Calculated properties

neutral C atom interacting with a neutral Zn atom in vacuum, lowest state found, impact parameter b = 0, vs. Ecm by scalar-relativistic MP2 (remark: not checked against measurements) → distance of closest approach (at 1000 eV) 0.3534 Å, distance of closest approach (at 3000 eV) 0.217 Å
neutral Nb atom interacting with a neutral Ir atom in vacuum, lowest state found, impact parameter b = 0, vs. Ecm by scalar-relativistic ωB97M-V (remark: not checked against measurements; lacks spin-orbit coupling, which matters here) → distance of closest approach (at 1 eV) 1.686 Å, distance of closest approach (at 3 eV) 1.641 Å, distance of closest approach (at 10 eV) 1.535 Å, distance of closest approach (at 30 eV) 1.380 Å, distance of closest approach (at 100 eV) 1.163 Å
an isolated pair of neutral Ca and Sb atoms, lowest electronic state found, head-on collision, by centre-of-mass energy by scalar-relativistic r²SCAN (remark: not checked against measurements) → distance of closest approach (at 1 eV) 2.167 Å, distance of closest approach (at 3 eV) 2.006 Å, distance of closest approach (at 10 eV) 1.741 Å, distance of closest approach (at 30 eV) 1.456 Å, distance of closest approach (at 100 eV) 1.141 Å, distance of closest approach (at 300 eV) 0.855 Å
neutral Li atom interacting with a neutral Ga atom in vacuum, lowest state found, impact parameter b = 0, vs. Ecm by scalar-relativistic LDA (remark: not checked against measurements) → distance of closest approach (at 1 eV) 1.685 Å, distance of closest approach (at 3 eV) 1.470 Å, distance of closest approach (at 10 eV) 1.166 Å, distance of closest approach (at 30 eV) 0.890 Å, distance of closest approach (at 100 eV) 0.642 Å, distance of closest approach (at 300 eV) 0.440 Å
neutral Li atom interacting with a neutral Ti atom in vacuum, lowest state found, impact parameter b = 0, vs. Ecm by scalar-relativistic CCSD(T) (remark: not checked against measurements) → distance of closest approach (at 1 eV) 1.849 Å, distance of closest approach (at 3 eV) 1.512 Å, distance of closest approach (at 10 eV) 1.154 Å, distance of closest approach (at 30 eV) 0.901 Å, distance of closest approach (at 100 eV) 0.629 Å, distance of closest approach (at 300 eV) 0.4183 Å
an isolated pair of neutral N and In atoms, lowest electronic state found, head-on collision, by centre-of-mass energy by scalar-relativistic r²SCAN (remark: not checked against measurements) → distance of closest approach (at 1 eV) 1.613 Å, distance of closest approach (at 3 eV) 1.504 Å, distance of closest approach (at 10 eV) 1.324 Å, distance of closest approach (at 30 eV) 1.116 Å, distance of closest approach (at 100 eV) 0.864 Å, distance of closest approach (at 300 eV) 0.649 Å
neutral Si atom interacting with a neutral Ru atom in vacuum, lowest state found, impact parameter b = 0, vs. Ecm by scalar-relativistic CCSD(T) (remark: not checked against measurements) → distance of closest approach (at 1000 eV) 0.525 Å, distance of closest approach (at 3000 eV) 0.3551 Å
neutral Ar atom interacting with a neutral Rh atom in vacuum, lowest state found, impact parameter b = 0, vs. Ecm by scalar-relativistic LDA (remark: not checked against measurements) → distance of closest approach (at 1 eV) 1.854 Å, distance of closest approach (at 3 eV) 1.724 Å, distance of closest approach (at 10 eV) 1.516 Å, distance of closest approach (at 30 eV) 1.283 Å, distance of closest approach (at 100 eV) 1.018 Å, distance of closest approach (at 300 eV) 0.798 Å
neutral Ti atom interacting with a neutral Pt atom in vacuum, lowest state found, impact parameter b = 0, vs. Ecm by scalar-relativistic LDA (remark: not checked against measurements) → distance of closest approach (at 300 eV) 0.851 Å, distance of closest approach (at 1000 eV) 0.635 Å, distance of closest approach (at 3000 eV) 0.4538 Å
neutral Ge atom interacting with a neutral Mo atom in vacuum, lowest state found, impact parameter b = 0, vs. Ecm by scalar-relativistic r²SCAN (remark: not checked against measurements) → distance of closest approach (at 1 eV) 1.846 Å, distance of closest approach (at 3 eV) 1.753 Å, distance of closest approach (at 10 eV) 1.580 Å, distance of closest approach (at 30 eV) 1.366 Å, distance of closest approach (at 100 eV) 1.094 Å, distance of closest approach (at 300 eV) 0.846 Å
neutral Sr atom interacting with a neutral Zr atom in vacuum, lowest state found, impact parameter b = 0, vs. Ecm by scalar-relativistic LDA (remark: not checked against measurements) → distance of closest approach (at 1000 eV) 0.642 Å, distance of closest approach (at 3000 eV) 0.4611 Å
an isolated pair of neutral Na and Fe atoms, lowest electronic state found, head-on collision, by centre-of-mass energy by scalar-relativistic PBE0 (remark: not checked against measurements) → distance of closest approach (at 1000 eV) 0.4151 Å, distance of closest approach (at 3000 eV) 0.2696 Å
neutral Na atom interacting with a neutral Pb atom in vacuum, lowest state found, impact parameter b = 0, vs. Ecm by scalar-relativistic PBE0 (remark: not checked against measurements) → distance of closest approach (at 300 eV) 0.791 Å, distance of closest approach (at 1000 eV) 0.553 Å, distance of closest approach (at 3000 eV) 0.3808 Å
an isolated pair of neutral Sc and Te atoms, lowest electronic state found, head-on collision, by centre-of-mass energy by scalar-relativistic LDA (remark: not checked against measurements) → distance of closest approach (at 1000 eV) 0.607 Å, distance of closest approach (at 3000 eV) 0.4192 Å
neutral Mg atom interacting with a neutral Te atom in vacuum, lowest state found, impact parameter b = 0, vs. Ecm by scalar-relativistic Hartree-Fock (remark: not checked against measurements) → distance of closest approach (at 1000 eV) 0.532 Å
neutral Be atom interacting with a neutral Mn atom in vacuum, lowest state found, impact parameter b = 0, vs. Ecm by scalar-relativistic MP2 (remark: not checked against measurements; less sure, as one determinant describes the pair poorly) → distance of closest approach (at 3 eV) 1.661 Å